AM05 gives Mn₂S₃ (R-3c) a magnetic moment per atom of 0.00 Bohr magnetons per atom.